Calculations on Pt$_{3}$In$_{7}$ intermetallic (space group Im$\bar{3}$m, No. 229) with DFT-r2SCAN (remark: doubtful) yield an electronic density of states near the Fermi level (within about 0.4 eV) of 0.263 states/eV per atom.